Computed values

When Be incorporated on the Ir sublattice (Be_{Ir}) in IrO2 in P42/mnm (1/8 substitution) is calculated with GGA-PBEsol, the substitution energy is -2.6 eV. When Se incorporated on the O sublattice (Se_{O}) (site 1 of 3) in ZnSiO3 in Ibam (1/24 substitution) is calculated with HSE06, the substitution energy is 3.6 eV. We ran PBEsol+D3 on Bi incorporated on the Te sublattice (Bi_{Te}) in Ag2SnSTe2 in Cm (1/12 substitution) (remark: doubtful: it includes the strain energy of another functional's geometry) and found that its substitution energy is 0.8 eV. We ran SevenNet-l3i5 (machine-learned potential) on Sb substituting for Sn in SnSi7 in I-42m (1 in 4) and found that its substitution energy is 0.3 eV. We ran MACE-MPA-0 (machine-learned potential) on Mn incorporated on the Co sublattice (Mn_{Co}) (site 2 of 3) in WCo4Al in P-3m1 (1/24 substitution) and found that its substitution energy is -0.3 eV. We ran optB88-vdW on Cl incorporated on the Se sublattice (Cl_{Se}) in Co2AuSe4 in I41/amd (1/16 substitution) (remark: doubtful: it includes the strain energy of another functional's geometry) and found that its substitution energy is -0.4 eV. We ran LDA on P substituting for Se (site 2 of 2) in a sheet of Mo2SSe2Te (1 in 12) (remark: doubtful: it includes the strain energy of another functional's geometry) and found that its substitution energy is 1.4 eV. We ran PET-OMat-S (machine-learned potential) on Cl substituting for S (4-fold site) in V3S4 in P63/m (1 in 16) and found that its substitution energy is 0.2 eV.